Simulation summary

Ba4Hf3S10 (I4/mmm), +2.4% shear strain between [100] and [001] / HSE / computed direct band gap 1.744 eV